DFT results

compound & space group & system & method & remark & hole eff. mass (directional harmonic avg.) [m_0] \\
\hline
tetragonal InGa2Al5N8 & P-42m & -1.5% biaxial strain parallel to (001), zero out-of-plane strain & PBE & doubtful & 0.581 \\
cubic CsKNiF6 & F-43m & - & PBE & doubtful & 7.364 \\